Task: estimate the transition-state theory on ωB97M(2)//PBE0-D3(BJ) result for the gas-phase reaction ZnBr2 + HF → ZnFBr + HBr (remark: not checked against measurements; the saddle lies below the separated products; the barrier from the reactants' complex may be much higher).
Answer: log10(k_obs/s⁻¹) under pseudo-first-order conditions, 100 Pa co-reactant, 200 °C -1.6, log10(k_obs/s⁻¹) under pseudo-first-order conditions, 100 Pa co-reactant, 300 °C -0.6 and log10(k_obs/s⁻¹) under pseudo-first-order conditions, 100 Pa co-reactant, 400 °C 0.1

Q: What does scalar-relativistic Hartree-Fock give for an isolated pair of neutral V and Sr atoms (lowest electronic state found, relative to the separate atoms) (remark: not checked against measurements)?
A: The E_int at R = 0.6 Å is 863.5 eV, the E_int at R = 0.7 Å is 523.2 eV, the E_int at R = 0.8 Å is 322.4 eV, the E_int at R = 0.9 Å is 202.6 eV, the E_int at R = 1 Å is 131.5 eV and the E_int at R = 1.1 Å is 87.17 eV.

Task: estimate the r²SCAN+rVV10 result for a substrate-free Hf0.5Zr0.5O2 film with a thickness of 8 cation layers, cut parallel to the (001) plane of the polar Pca21 crystal (alternating hafnium and zirconium planes, polar c axis, 2 H2O taken up for every 26 Å² of each face, faces designated by the polarization as cut) (remark: not checked against measurements; the film left that phase as it relaxed, and what it became depends on the search).
Answer: avg. bond length (cation layer no. 7 from the +P surface) 2.121 Å and avg. bond length (cation layer no. 8 from the +P surface) 2.127 Å

Q: What does RPBE//rev-vdW-DF2 give for AlI3 adsorbate on Al3Ta(110), Al-terminated (remark: the same calculation in rev-vdW-DF2 missed its lab check)?
A: The adsorption energy E_ads (negative = bound) is -1.57 eV and the formation energy referenced to solid Al and gas-phase HI and H2 is -4.25 eV.

Task: estimate the optB88-vdW//rev-vdW-DF2 result for the reaction CO2* → CO* + O* on Ru(0001) precovered with 9.8 CO per nm² (1.02 nm² cell) (remark: the same calculation in rev-vdW-DF2 missed its lab check on clean surfaces' barriers; the barrier may be too high, as the path starts above the reactants' lowest state; any barrier to entering the layer is left out).
Answer: apparent activation energy relative to the gas-phase reactant 0.24 eV

Task: estimate the PBEsol result for TiO2:Nd (rutile, 2 Nd_Ti + 1 V_O in 8 f.u.) (lowest-energy ordering found, stress-free lattice, symmetry P1, ideal rutile axes chosen so that a ≤ b, single domain, mechanically clamped response at 0 K) (remark: the same calculation in r2SCAN+rVV10 missed its lab check; the rutile cell is partly reconstructed; undoped rutile TiO2 comes out much too soft).
Answer: c-axis relative permittivity between −1 and +1 MV/cm 31.6, ΔPc at 1 MV/cm (E ∥ c, stiffer sense) 2.66 μC/cm2, capacitive energy density on charging to 1 MV/cm along +c or −c, whichever is dielectrically stiffer 1.31 J/cm³, P(1 MV/cm) − P(0) along c in the softer sense 2.76 μC/cm2 and electrostatic energy density stored under a field of 1 MV/cm applied in the softer sense of the c axis 1.37 J/cm³

Task: estimate the r²SCAN+rVV10 result for a loss peak (mostly the Ge-H stretch of GeH bonded to three Si) in the infrared difference spectrum (after less before, reacting groups only, field normal to the surface, 20 cm-1 line width) of the step Cl* + H* → HCl(g) (at the two atoms of one dimer (Si-Cl and Ge-H)) on otherwise clean Si(001)-2×1 (2.4 nm² cell) (remark: not checked against measurements; this method's intensities are noisy on Si and Ge, and weak ones by twofold or more; the product may have lower forms).
Answer: per-cell reduction in infrared intensity IIR, from peak height as a single-line equivalent 18 km/mol

Q: What does r2SCAN give for t-phase ZrO2 (P42/nmc) with 18.8% Fe (cation-site basis) and 4.69% compensating O vacancies (O-site basis) (cell and ions relaxed to zero stress, single Zr26Fe6O61 SQS cell) (remark: the same calculation in r2SCAN+rVV10 missed its lab check; the tetragonal cell is distorted, and is tetragonal only on average)?
A: The direction-averaged clamped-strain static permittivity is 36.6, the lowest principal static κ at fixed strain is 25.6, the middle principal static relative permittivity at fixed strain is 36.3 and the highest principal component of the static clamped-strain permittivity is 47.9.